First-principles data

crystal	symmetry	functional	calculated band gap [eV]
AlGaSb2	P3m1	hybrid DFT (HSE06)	0.89